Computed values

the (311) SiAs4Se8 surface [F-43m] (top layer a half-occupied layer of Se, then Si and 2 As, from the bulk band edges) was studied in r2SCAN+rVV10, where its valence band maximum below the vacuum level equals 5.27 eV. Within HSE06 hybrid DFT, a Hf_i center in HfMg2O4 [C2/m] is found to have a transition level (4+/3+) above E_v of 3.76 eV, a transition level (4+/3+) below E_c of 1.72 eV, a triple donor level (3+/2+) above E_v of 4.59 eV and a triple donor level (3+/2+) below E_c of 0.89 eV. The Ge_Sr + Sr_Ge antisite pair in orthorhombic distrontium germanide (charge: 0) was studied in r2SCAN meta-GGA, where its E_f (close antisite pair) equals 4.46 eV. 1T-titanium disulfide [P-3m1] was studied in r2SCAN+rVV10, where its d_NN(Ti–S) equals 2.42 Å.